Computed values

| Formula | Space group | System | Theory | Remark | Result |
|---|---|---|---|---|---|
| Ca-doped polar orthorhombic Hf0.5Zr0.5O2 (Pca2₁) with Ca on 3.12% of cation sites and charge-compensating vacancies on 1.56% of O sites | - | (111) film with ε_xx = ε_yy = -3% in the film plane, one Zr16Hf15CaO63 SQS supercell, all polar units switched together via the tetragonal phase | DFT (r2SCAN) | the same calculation in r2SCAN+rVV10 missed its lab check; real films switch at far lower fields | intrinsic coercive field from the path's steepest slope (forward) 13.4 MV/cm; intrinsic coercive field from the path's steepest slope (backward) 11.5 MV/cm |
| gas-phase dissociative ionization e⁻ + TeH(iPr) → Te(iPr) + H⁺ + 2 e⁻ | - | - | r2SCAN-D4//ωB97X-D3(BJ) | not checked against measurements; a structure keeps a stray imaginary mode | thermochemical threshold energy at 0 K 16.28 eV |
| amorphous Al2O3 film surface with an areal OH density of 7.2/nm² | - | reaction BuNH2 → C4H10N* + H* (by N-H scission; BuNH2 = butylamine), simulation cell cross-section 1.11 nm² | r2SCAN+rVV10 | this method missed its lab check on barriers; one patch of a glass that a learned potential made; the slab has a lower form | activation barrier (from the adsorbed state) 1.41 eV; transition-state energy (relative to the separated reactants) -0.26 eV |
| amorphous indium gallium oxide (In:Ga = 1:5 in atomic ratio) with interstitial oxygen | - | where, in charge state 0, a peroxide bond joins an O lying 1.88 Å from Ga and 2.13 Å from In to an O lying 1.96 and 1.98 Å from two Ga atoms | DFT (r2SCAN) | a learned potential made the glass; not checked against measurements, and a related check on crystals missed; a single hole may be bound too weakly; one site in one model | effective correlation energy U 0.05 eV |
| gas-phase bond cleavage in GeBrI2⁻ yielding GeBrI + I⁻ | - | - | ωB97M-V//ωB97X-D3(BJ) | not checked against measurements | dissociation energy at 0 K 1.77 eV |
| hexagonal TaSi2 | P6_222 | randomly distributed Si_Ta substitutional defects, c = 3.2/100 per lattice site, or 10% relative to Ta sites only | DFT-PBEsol | many defects may have changed form on relaxing | typical distance from Ta to the nearest Ta 3.21 Å; typical distance from Ta to the nearest Si 2.59 Å; typical distance from Si to the nearest Si 2.54 Å |
| Si–N bond-breaking reaction between OH⁻ and a cluster mimicking silicon nitride (Si(NHSiH3)2F-NHSiH3) under aqueous conditions | - | 3 additional explicit water molecules, 1 M etchant, associative mechanism | r2SCAN-D4/SMD//B3LYP-D4 | this method missed its lab check; ωB97M-V's Si-N barriers are far below those from measured etch rates | Gibbs energy barrier at 25 °C (largest rise from the reactants or any minimum reached first) 46.4 kJ/mol; log10 of the Eyring rate per bond in s⁻¹ (25 °C, 1 mol/L of etchant) 4.7 |
| interstitial hydrogen in a monoclinic HfO2(010) stack between Pt(111) electrodes | - | at interface 1, 1.7 Å away from the last atomic plane of the electrode, 9.4×10¹³ cm⁻² | LAK | one site in one model; run without spin; not checked against measurements | formation energy at the electrode's Fermi level (against H2 molecules) -0.14 eV |
| amorphous SiO2 with 4.1 OH per nm², carrying the product of O-H* + RuCpEt(CO)2 → O-Ru(C5H5)(CO)2* + C2H6 | - | reaction Ru(C5H5)(CO)2* + H2 → RuH(CO)2* + CpH, in-plane cell area 1.45 nm², pressure of the gas 10 Pa | transition-state theory on HSE06-D3(BJ)//r2SCAN+rVV10 | not checked against measurements; one patch of a glass that a learned potential made; other bonds change too; the precursor's own reaction is doubtful; the slab has a lower form; with estimated vibrations | log10 of the net rate per site in s⁻¹, ignoring competing reactions (150 °C) -18.5; log10 of the net rate per site in s⁻¹, ignoring competing reactions (250 °C) -14.3; log10 of the net rate per site in s⁻¹, ignoring competing reactions (350 °C) -11.4; log10 of the net rate per site in s⁻¹, ignoring competing reactions (450 °C) -9.3 |
| adsorbed Mo(OH) on β-phase Mo2N(001) with a mixed Mo–N termination | - | - | rev-vdW-DF2 | - | net Bader charge on the adsorbate -0.03 e; work function change on adsorption (one adsorbate per 1.08 nm²) 0.15 eV; highest harmonic wavenumber of the adsorbate 3706 cm-1 |
| bare Mo(110) | - | reaction Al(iBu)3 → Al(iBu)2* + iBu* (Al(iBu)3 = triisobutylaluminium), 1.54 nm² cell, gas at 10 Pa | transition-state theory on optB88-vdW//r2SCAN+rVV10 | r2SCAN+rVV10 missed its lab check on sticking probabilities | log10 of the net rate per site in s⁻¹, ignoring competing reactions (150 °C) 4.3; log10 of the net rate per site in s⁻¹, ignoring competing reactions (250 °C) 4.2; log10 of the net rate per site in s⁻¹, ignoring competing reactions (350 °C) 4.2; log10 of the net rate per site in s⁻¹, ignoring competing reactions (450 °C) 4.1 |
| dissociation of adsorbed SiBr3 into adsorbed SiBr2 and adsorbed Br on the Si-terminated (021) surface of C49-TiSi2 (indexed with a < c < b) | - | - | optB88-vdW//rev-vdW-DF2 | the same calculation in rev-vdW-DF2 missed its lab check; the saddle is mainly another motion than the bond's breaking | activation barrier from the adsorbed reactant 0.31 eV |
| amorphous InGaZnO_x (In/Ga/Zn molar ratio 2/1/3) | - | Ga atom (bonded to 4 O; to 5 O without the defect; 3.24 Å from the defect) at an O vacancy (charge +2; the missing O was bonded to 1 In, 1 Ga and 2 Zn; nearest metals Zn at 1.8 Å, In at 2.1 Å, Zn at 2.5 Å, Ga at 2.7 Å and Zn at 3.1 Å) | DFT (r2SCAN) | such values missed their lab check; a learned potential made the glass; includes a lasting rearrangement of the glass | quadrupole coupling C_Q of ⁷¹Ga 19.8 MHz; field-gradient asymmetry η 0.36 |
| the reaction NH3* → NH2* + H* on Ru(0001) precovered with 2.0 tmm per nm² | - | 1.02 nm² cell, tmm: trimethylenemethane | RPBE//rev-vdW-DF2 | not checked against measurements | reaction energy (each species adsorbed separately) -0.17 eV |
| cubic CoAl | Pm-3m | freestanding 1.27-nm-diameter nanowire oriented along the [100] direction, 32 atoms/cell, cell formula Al16Co16 | r2SCAN on rescaled PBEsol geometries | another spin state competes | largest atomic magnetic moment 1.74 μB; lowest atomic magnetic moment (negative if opposed to the largest) -0.85 μB; net sum of the atomic magnetic moments (per 32-atom cell) 5.08 μB |
| InGaZnO4 in a low-density amorphous state at 4.75 g/cm³ | - | O atom (bonded to 2 In and 1 Zn; 3.57 Å from the defect) at interstitial H (charge -1; as H on metal; nearest metals In at 1.8 Å, Ga at 3.0 Å, Ga at 3.0 Å, In at 3.0 Å and Zn at 3.1 Å) | DFT (r2SCAN) | such values missed their lab check; a learned potential made the glass; usually not the lowest form at this charge | quadrupole coupling C_Q of ¹⁷O 4.51 MHz; field-gradient asymmetry η 0.86 |
| reaction ZrHF3(g) + e⁻ → ZrHF2⁻(g) + F(g) | - | - | CCSD(T)//ωB97X-D3(BJ) | not checked against measurements | thermochemical threshold energy at 0 K 5.95 eV |
| amorphous Si2N2O (1.7 NH2/nm², 3.4 OH/nm², 3.4 NH/nm²) | - | reaction O-H* + SiHCl3 → O-SiHCl2* + HCl, in-plane cell area 1.18 nm², pressure of the gas 10 Pa | transition-state theory on HSE06-D3(BJ)//r2SCAN+rVV10 | not checked against measurements; its edge-sharing tetrahedra may be unusually reactive; one patch of a glass that a learned potential made; the adsorbed by-product has given its proton to another atom; the slab has a lower form | Arrhenius activation energy of desorption of the gaseous product (250 °C) 0.64 eV; log10 of the rate constant of desorption of the gaseous product in s⁻¹ (250 °C) 9.9 |
| elementary step CH3NC(CH3)NCH2* + * → CH3NC(CH3)NCH* + H* on RuAl(100) with Al termination | - | - | harmonic transition-state theory on r2SCAN+rVV10//rev-vdW-DF2 | the same calculation in rev-vdW-DF2 missed its lab check on barriers | log10 of the forward rate constant in s⁻¹ (200 °C) -1.7; log10 of the forward rate constant in s⁻¹ (300 °C) 1.0; log10 of the forward rate constant in s⁻¹ (400 °C) 2.9; log10 of the backward rate constant in s⁻¹ (300 °C, per site at unit coverages) 8.3; log10 of the reaction probability per collision from the gas (300 °C) 0.0 |
| Ni-doped Ag Σ5 (310)[001] symmetric tilt grain boundary (fcc) | - | areal solute density 1/1.07 nm⁻² | RPBE | the same calculation in r2SCAN missed its lab check | segregation energy from a substitutional site in bulk Ag (negative if bound) (most stable site) -0.26 eV |
| Si-I | - | Ge-Zn pair (Ge_Si–Zn_Si), charge -1, spin 1/2, about Cs symmetry, nucleus: Si with 3 Si at 2.33 to 2.36 Å and 1 Zn at 2.35 Å, 3.88 Å from the atom with the most spin, mean of 2 alike | hybrid DFT (HSE06) | sensitive to the k-mesh; the isotropic part lacks core polarization | principal ²⁹Si hyperfine value (smallest in size) -6.77 MHz; principal ²⁹Si hyperfine value (middle in size) -7.25 MHz; principal ²⁹Si hyperfine value (largest in size) -19.5 MHz |
| monoclinic ZrO2 | P2_1/c | vacancy-vacancy pair (V_O–V_O), charge +1, spin 1/2, on the O site with 4 Zr at a mean 2.21 Å and the O site with 3 Zr at a mean 2.09 Å, about C1 symmetry, nucleus: Zr with 6 O at 2.05 to 2.18 Å, 4.14 Å from the atom with the most spin | r2SCAN on HSE06 geometries | hardly checked against measurements for such a metal; much of the isotropic part may be the PAW potential's error; the isotropic part is numerically unsure by about 3 MHz; the orbital term is left out, and may be large; the isotropic part lacks core polarization; in a test radical the isotropic part was over 25% off the all-electron value | isotropic ⁹¹Zr hyperfine coupling a -49.9 MHz |
| ZB GaAs | - | C incorporated on the As sublattice, q = -1 | DFT (r2SCAN) | such values missed their lab check, which had only other elements; one k-point can split like atoms by about 0.3 eV | initial-state Ga 2p binding-energy shift from the perfect crystal (mean over 4 atoms 2.0 Å from the defect's centre) -0.31 eV |
| the gas-phase dissociative electron attachment e⁻ + V(O)Me3 → VMe3⁻ + O | - | - | ωB97M-V//ωB97X-D3(BJ) | not checked against measurements; unsure, as CCSD(T) disagrees | thermochemical threshold energy at 0 K 5.17 eV |
| layer of I adatoms on the Si-terminated (110) surface of Mo5Si3 | - | cell cross-section 1.01 nm^2 | optB88-vdW//rev-vdW-DF2 | not checked against measurements | mean formation energy per adsorbate (7.0 per nm², against I2(g)) -1.47 eV; mean formation energy per adsorbate (8.0 per nm², against I2(g)) -1.27 eV; mean formation energy per adsorbate (9.0 per nm², against I2(g)) -1.01 eV |
| AlF3 + SiH2Cl2 → Al(SiHCl2)F2 + HF (silylation, gas phase) | - | - | ωB97X-D3(BJ) | - | activation entropy at 298 K and 1 bar (from separated reactants, singlet path) -146.9 J/(mol K); zero-point contribution to the activation enthalpy (from separated reactants, singlet path) -0.7 kJ/mol |
| Si-Br hydrolysis (aq., HF-assisted, SiH(SiH3)2-Br cluster for post-halogen-etch Si) | - | microsolvated by 3 extra waters, 1 mol/L etchant, direct reaction without forming an adduct, not the most favorable path found | LC-ωPBE-D3(BJ)/SMD//B3LYP-D4 | this method missed its lab check | Gibbs energy barrier at 25 °C (largest rise from the reactants or any minimum reached first) 46.0 kJ/mol |
| Ge-O bond breaking by HF2⁻(aq) in GeO2 modeled as a Ge(OH)2F-OGe(OH)3 cluster | - | 3 additional explicit water molecules, 1 M etchant, associative mechanism | ωB97M-V/SMD//B3LYP-D4 | this method missed its lab check | Gibbs energy barrier at 25 °C (largest rise from the reactants or any minimum reached first) 32.9 kJ/mol; log10 of the Eyring rate per bond in s⁻¹ (25 °C, 1 mol/L of etchant) 7.0 |
| gas-phase dissociation InH(OtBu) → In(OtBu) + H | - | - | r2SCAN-D4//ωB97X-D3(BJ) | not checked against measurements | bond dissociation energy at 0 K 1.04 eV |
| the reaction CH2CHC* → CHCHC* + H* on Si-terminated ZrSi2(021) (axes c < a < b) | - | - | harmonic transition-state theory on rev-vdW-DF2 | this method missed its lab check on barriers | log10 of the forward rate constant in s⁻¹ (200 °C) 4.4; log10 of the forward rate constant in s⁻¹ (300 °C) 5.9; log10 of the forward rate constant in s⁻¹ (400 °C) 6.9; log10 of the backward rate constant in s⁻¹ (300 °C, per site at unit coverages) 0.8 |
| gaseous TaCl(NH2)⁺ | - | triplet, cation of: amidochlorotantalum | B2GP-PLYP-D3(BJ)//ωB97X-D3(BJ) | the singlet is spin-contaminated, so the true gap is probably about twice this; a ground state's spin is unsure | electronic energy of the singlet relative to the triplet 0.12 eV |
| interstitial H near the interface of SiO2 on 4H-SiC(1-100) | - | 1.8 Å into the amorphous SiO2 from interface 1, bonded to 1 O at charge +1, bonded to 1 O at charge -1 | TASK | one site in one model; shallow levels aren't counted; the H stays a proton, with its electrons on the stack's own atoms | stable charge with the Fermi level at the VBM of 4H-SiC 1 e; stable charge with the Fermi level at the CBM of 4H-SiC -1 e |